Computed values

When ordered W0.5Mo0.5O3 (space group P4/mmm, tetragonal) is calculated with DFT-PBE, the a is 5.412 Å, the c-axis length is 3.827 Å, the crystal density is 5.568 g/cc and the avg. NN distance r_NN is 1.911 Å. We ran WC on Zr8C3N5 (space group C2/m) (C2/m order with 46% unlike pairs) (remark: doubtful: it includes the strain energy of another functional's geometry) and found that its energy relative to the Cm ordering is -5.287 meV atom⁻¹. When ScAuCdAl (space group F-43m) is calculated with DFT-PBEsol, the average DOS within approximately ±0.2 eV of the Fermi level is 0.339 states/eV per atom and the ⟨v_F⟩ is 7.110 10⁵ m/s. When Mo4SSeTe6 (space group Pm) (-0.5% uniaxial strain along [010]) is calculated with r2SCAN+D3(BJ), the volume per atom is 23.6 Å³ per atom. We ran DFT-PBEsol on Al2O3 (space group P-3m1, trigonal) and found that its crystal density is 3.439 g/cc, its avg. NN distance r_NN is 1.862 Å, its a is 2.874 Å, its c-axis length is 6.883 Å and its average Al-site bond length (7 nearest neighbors) is 2.098 Å. In the lab, Al2O3 (phase not stated) shows a density of 3.9 g/cm³ (alumina). When Sn7C (space group Amm2) is calculated with PW91, the average DOS within approximately ±0.2 eV of the Fermi level is 0.311 states/eV per atom. We ran DFT-r2SCAN on ordered NbMoS3.5Se0.5 (space group P3m1, trigonal) (remark: doubtful) and found that its average DOS within approximately ±0.4 eV of the Fermi level is 0.345 states/eV per atom. When Nb2BO (space group R-3m) is calculated with DFT-PBE, the volume per atom is 12.0 Å³ per atom. We ran SCAN on KAgI2 (space group P-3m1) and found that its calculated VBM–CBM gap is 2.76 eV. When NaCl-type AsB is calculated with MACE-MPA-0 (machine-learned potential), the polycrystalline longitudinal elastic wave velocity v_l is 6.748 km s⁻¹, the transverse elastic wave velocity in the polycrystal is 3.815 km s⁻¹ and the θ_D from the mean sound velocity is 541.6 K. In experiments on AsB (zincblende, F-43m), the Debye temperature is 800 K. When RuPdSi4 (space group R-3m) is calculated with DFT (LDA), the average DOS within approximately ±0.2 eV of the Fermi level is 0.349 states/eV per atom. When AlO3Sc (space group R3, rhombohedral) (on the lattice of GaAlO3) is calculated with DFT-PBE, the conduction-band effective mass is 2.48 m₀. When 2H-AlP is calculated with DFT-PBEsol, the volume per atom is 20.5 Å³ per atom. We ran PBE+U on ordered In0.5Ga0.5VO4 (space group P-3m1, trigonal) and found that its enthalpy of formation is -2.16 eV atom⁻¹. When CdSeSnTe (space group P3m1, trigonal) is calculated with DFT-PBEsol, the enthalpy of formation is -0.31 eV atom⁻¹. We ran DFT-r2SCAN on LaNaO6Ti2 (space group P4/mmm, tetragonal) and found that its a is 3.866 Å, its c-axis length is 7.827 Å, its crystal density is 5.019 g/cc, its avg. NN distance r_NN is 2.084 Å and its shortest Ti nearest-neighbor distance is 1.878 Å.